We ran vdW-DF2 on orthorhombic Fe$_5$CoPt$_4$(110) (Pmmm, No. 47) (6.5 Å thick) and found that its work function is 5.37 eV. When monoclinic CrPd$_3$Au (C2/c, No. 15) is calculated with GGA-PBEsol (remark: not the ground state), the net moment is 0.67 μB per atom. When CaPb2SnS4 (P2/m) is calculated with r²SCAN (remark: doubtful), the mean electron mass is 0.14 electron masses. When the (110) surface of PdTl2F6 (Fm-3m) (6.0 Å film) is calculated with HSE03 (remark: doubtful: it includes the strain energy of another functional's geometry), the surface energy is 0.09 J/m². When a neutral C interstitial in Ni3Fe (Cm) (32-atom cell, Ni-rich) is calculated with PET-OMat-S (machine-learned potential), the defect formation energy is 0.90 eV. When a two-dimensional structure of monoclinic ZrVS$_2$Se$_2$ (P2/m, No. 10) (1L nanosheet) is calculated with r2SCAN+D3(BJ), the mean distance to the nearest neighbour is 2.482 Å, the height between the outermost atoms is 3.295 Å, the lattice constant a is 3.539 Å and the lattice constant b is 6.117 Å. When Na2Sb2SeS3 (Pm) is calculated with GGA-PBEsol, the onset of strong absorption (10 per μm) is 2.039 eV, the reflectance at 589 nm is 41.12 %, the refractive index at 589 nm is 4.505, the extinction coefficient at 589 nm is 0.551, the refractive index at 193 nm is 0.740 and the extinction coefficient at 193 nm is 1.615. When the $\mathrm{Hg_{Au}}$ defect (next to 2 Au and 4 Pt) in orthorhombic Ba$_2$Pt$_5$Au$_5$ (Pmmm, No. 47) (doped with 10% mercury) is calculated with r²SCAN, the density of states within about 0.4 eV of the Fermi level is 0.396 states/eV per atom. We ran r²SCAN on NiAsS (Pca21) and found that its density of states within about 0.4 eV of the Fermi level is 0.537 states/eV per atom. When the $\mathrm{Ni_{Ga}}$ defect in D03 Fe$_3$Ga (1 in every 8 substituted) is calculated with PET-OMat-S (machine-learned potential), the substitution energy is 0.61 eV. When Cs2NbBr2I4 (C2/m) is calculated with r²SCAN, the volume is 41.7 Å³ per atom. When tetragonal Cd$_2$HgS$_2$Te(100) (I-4m2, No. 119) (8.6 Å thick) is calculated with r2SCAN+D4, the ionization potential is 5.54 eV. When Ta substituting for Y in 2H-YCuO2 (P63/mmc) (1 in 8) is calculated with r2SCAN+rVV10 (remark: doubtful: the moment doesn't fit the electron count, so bands are partly filled on this k-mesh), the net spin moment of the cell is 1 μB and the largest spin moment on one atom is 0.438 μB. When cubic SrLaAuGe(110) (F-43m, No. 216) (7.9 Å thick) is calculated with r²SCAN, the surface energy is 0.73 J/m². We ran r²SCAN on Hf4NbC5 (I4/m) and found that its theoretical band gap is 0.00 eV. When the (101) surface of Mn2GeSe4 (I-42m) (10.1 Å film) is calculated with DFT-LDA (remark: not the ground state; doubtful: it includes the strain energy of another functional's geometry), the surface energy is 0.47 J/m².